Calculated properties

Formula  Space group  System  Functional  Remark  Surface energy per unit area [J m⁻²]
(11$\bar{2}$0)-oriented rhombohedral SnGeSTe surface  R3m  6.2 Å slab  GGA-PBE  doubtful: it includes the strain energy of another functional's geometry  0.31
(10$\bar{1}$0)-oriented C14 TaCr$_2$ surface  -  12.6 Å slab  r²SCAN  doubtful: it includes the strain energy of another functional's geometry  3.44
(001)-oriented monoclinic HfVSe$_4$ surface  P2$_1$/c  11.9 Å slab  r²SCAN  doubtful: it includes the strain energy of another functional's geometry  0.62
(100)-oriented orthorhombic GaAl$_2$P$_2$N surface  Imm2  7.2 Å slab  AM05  doubtful: it includes the strain energy of another functional's geometry  0.91
(100)-oriented tetragonal WMoN surface  I$\bar{4}$m2  8.5 Å slab  GGA-PBE  doubtful: it includes the strain energy of another functional's geometry  1.89
(001)-oriented MnP-type nickel monosilicide surface  -  8.4 Å slab  DFT-LDA  -  2.37
(0001)-oriented rhombohedral CoAlO$_3$ surface  R$\bar{3}$  4.3 Å slab  GGA-PBEsol  -  1.88
Ga3AsP2  Cmc21  (100) surface, 11.6 Å film  vdW-DF-cx  doubtful: it includes the strain energy of another functional's geometry  0.87
rhombohedral CsGeBr3  R3m  (11-20) surface, 16.0 Å film  GGA-PBE  -  0.04
(100)-oriented orthorhombic Ni$_2$GeSi surface  Pmn2$_1$  10.1 Å slab  SevenNet-0 (machine-learned potential)  -  1.26
(010)-oriented orthorhombic Pt$_2$AgCu$_3$ surface  Amm2  5.5 Å slab  EAM (force field)  -  1.84
(110)-oriented rock-salt lanthanum monotelluride surface  Fm$\bar{3}$m  6.8 Å slab  SevenNet-l3i5 (machine-learned potential)  -  0.57
(010)-oriented orthorhombic Hf$_3$ZrCN surface  Amm2  15.1 Å slab  GGA-PBE  doubtful: it includes the strain energy of another functional's geometry  2.19
(11$\bar{2}$0)-oriented trigonal LuYO$_3$ surface  P3m1  5.4 Å slab  GGA-PBE  -  1.49
(010)-oriented monoclinic Cd$_4$S$_2$SeTe surface  Cm  4.3 Å slab  GGA-PBEsol  -  0.26
(11$\bar{2}$0)-oriented trigonal GeC$_5$ surface  P3m1  5.5 Å slab  rev-vdW-DF2  doubtful: it includes the strain energy of another functional's geometry  -0.95